Calculated properties

supported Zn_3 cluster on bare α-Al2O3(0001), unreacted with the surface / DFT (PBEsol) (remark: the same calculation in r2SCAN+rVV10 missed its lab check; the flat form isn't level) / energy of the heaped or upright form less the flat-lying form: 0.20 eV
cluster of 6 W atoms on W(110), unreacted with the surface / r2SCAN+rVV10 (remark: this method missed its lab check) / energy of the heaped or upright form less the flat-lying form: 2.07 eV
2-atom Rh cluster on θ-TaN(0001) terminated by one monolayer of NH in the next N positions, unreacted with the surface / RPBE (remark: the same calculation in r2SCAN+rVV10 missed its lab check; rests on an intact structure that is metastable against reacting with the surface; an idealized termination) / energy of the heaped or upright form less the flat-lying form: -0.24 eV
a 6-atom Ti cluster on bare TiN(111), ending in Ti, unreacted with the surface / RPBE (remark: the same calculation in r2SCAN+rVV10 missed its lab check; a larger cell may hold a lower, longer shape; the slab's magnetism may be an artefact) / energy of the heaped or upright form less the flat-lying form: 0.84 eV
Pd_4 cluster on α-cristobalite SiO2(101) with 4.9 single silanols per nm², unreacted with the surface / r2SCAN+rVV10 (remark: this method missed its lab check; may include a change of the surface itself; the flat form isn't level) / energy of the heaped or upright form less the flat-lying form: -1.53 eV
Ru_6 on single-layer WSe2, unreacted with the surface / r2SCAN+rVV10 (remark: this method missed its lab check; its magnetic state differs between methods) / energy of the heaped or upright form less the flat-lying form: -2.32 eV
Mo_3 cluster on uncovered β-Si3N4(0001), unreacted with the surface / rev-vdW-DF2 (remark: the same calculation in r2SCAN+rVV10 missed its lab check; the surface is metastable, as it has a lower form) / energy of the heaped or upright form less the flat-lying form: 0.43 eV
Cu(111)-supported Mg4 cluster, unreacted with the surface / DFT (PBEsol) (remark: the same calculation in r2SCAN+rVV10 missed its lab check) / energy of the heaped or upright form less the flat-lying form: 0.96 eV
1T-PtSe2-monolayer-supported Cu5 cluster, unreacted with the surface / r2SCAN+rVV10 (remark: this method missed its lab check; the flat form isn't level) / energy of the heaped or upright form less the flat-lying form: 0.09 eV
Rh(111)-supported W6 cluster, unreacted with the surface / DFT (PBEsol) (remark: the same calculation in r2SCAN+rVV10 missed its lab check; a larger cell may hold a lower, longer shape) / energy of the heaped or upright form less the flat-lying form: 0.67 eV
graphene-supported Re_5 cluster, unreacted with the surface / rev-vdW-DF2 (remark: the same calculation in r2SCAN+rVV10 missed its lab check) / energy of the heaped or upright form less the flat-lying form: -2.08 eV
a 4-atom Cu cluster on bare Si0.5Ge0.5(100), with buckled dimers (p(2×2)), unreacted with the surface / DFT (PBEsol) (remark: the same calculation in r2SCAN+rVV10 missed its lab check; an atom lies within the surface) / energy of the heaped or upright form less the flat-lying form: 0.06 eV
Al(111)-supported Pt3 cluster, unreacted with the surface / r2SCAN+rVV10 (remark: this method missed its lab check) / energy of the heaped or upright form less the flat-lying form: 2.75 eV
adsorbed platinum cluster of 5 atoms on clean monoclinic HfO2(-111), unreacted with the surface / DFT (PBEsol) (remark: the same calculation in r2SCAN+rVV10 missed its lab check; the flat form isn't level) / energy of the heaped or upright form less the flat-lying form: -0.75 eV
Au_5 on clean GaN(10-10), unreacted with the surface / rev-vdW-DF2 (remark: the same calculation in r2SCAN+rVV10 missed its lab check; a larger cell may hold a lower, longer shape; the flat form isn't level) / energy of the heaped or upright form less the flat-lying form: -0.39 eV
a 3-atom In cluster on bare MgO(100), unreacted with the surface / r2SCAN+rVV10 (remark: this method missed its lab check) / energy of the heaped or upright form less the flat-lying form: 0.34 eV
In_3 on one layer of hexagonal BN (h-BN), unreacted with the surface / DFT (PBEsol) (remark: the same calculation in r2SCAN+rVV10 missed its lab check) / energy of the heaped or upright form less the flat-lying form: 0.03 eV
a 5-atom Pd cluster on bare tetragonal W2N(001), of the β-Mo2N type, unreacted with the surface / RPBE (remark: the same calculation in r2SCAN+rVV10 missed its lab check; the surface is metastable, as it has a lower form) / energy of the heaped or upright form less the flat-lying form: 2.49 eV
Ag_3 on clean InP(110), unreacted with the surface / r2SCAN+rVV10 (remark: this method missed its lab check) / energy of the heaped or upright form less the flat-lying form: 1.41 eV
W_2 on single-layer MoS2, unreacted with the surface / r2SCAN+rVV10 (remark: this method missed its lab check; rests on an intact structure that is metastable against reacting with the surface) / energy of the heaped or upright form less the flat-lying form: 0.67 eV
3-atom In cluster on Ru(0001), with a full layer of H in fcc hollows, unreacted with the surface / r2SCAN+rVV10 (remark: this method missed its lab check) / energy of the heaped or upright form less the flat-lying form: 0.74 eV
Ag(111)-supported Pt2 cluster, unreacted with the surface / r2SCAN+rVV10 (remark: this method missed its lab check) / energy of the heaped or upright form less the flat-lying form: 2.19 eV
Rh_5/ZnO(10-10) (wurtzite, bare surface), unreacted with the surface / r2SCAN+rVV10 (remark: this method missed its lab check; the flat form isn't level) / energy of the heaped or upright form less the flat-lying form: -0.02 eV
Au_4 cluster on the bare buckled-dimer Ge(100) surface in its p(2×2) cell, unreacted with the surface / DFT (PBEsol) (remark: the same calculation in r2SCAN+rVV10 missed its lab check; rests on an intact structure that is metastable against reacting with the surface; the flat form isn't level) / energy of the heaped or upright form less the flat-lying form: 0.59 eV